Computed values

melt-quenched amorphous In$_{20}$Ge$_{49}$Se$_{31}$ (at.%) was studied in r²SCAN+rVV10 (remark: a learned potential made the glass; its conductivities tend to be high), where its k$_{min}$(300 K) in the Cahill-Pohl model equals 0.45 W m⁻¹ K⁻¹, its glass-limit thermal conductivity from Cahill's formula for T ≫ Θ$_D$ equals 0.47 W m⁻¹ K⁻¹, its longitudinal acoustic (LA) sound velocity v$_{LA}$ equals 3.45 km s⁻¹ and its S-wave velocity equals 1.90 km s⁻¹.

melt-quenched amorphous La$_2$O$_3$–TiO$_2$ (36.1 mol% La$_2$O$_3$, 63.9 mol% TiO$_2$) was studied in r²SCAN+rVV10 (remark: a learned potential made the glass), where its k$_{min}$(300 K) in the Cahill-Pohl model equals 0.88 W m⁻¹ K⁻¹, its glass-limit thermal conductivity from Cahill's formula for T ≫ Θ$_D$ equals 0.98 W m⁻¹ K⁻¹, its longitudinal acoustic (LA) sound velocity v$_{LA}$ equals 5.09 km s⁻¹ and its S-wave velocity equals 2.60 km s⁻¹.